With DFT-HSE06, we obtain for gallium substituting for hafnium near the interface of amorphous HfO$_{2}$ on amorphous In$_{3}$GaZn$_{2}$O$_{8}$ (1.9 Å into the amorphous HfO2 from interface 1, at a site bonded to 8 O) (remark: one site in one model; shallow levels aren't counted; includes a wider rearrangement of the stack) a stable charge state at the VBM of amorphous In$_{3}$GaZn$_{2}$O$_{8}$ of 1 e and a thermodynamically stable charge state for E$_{F}$ at the a-In$_{3}$GaZn$_{2}$O$_{8}$ CBM of -1 e.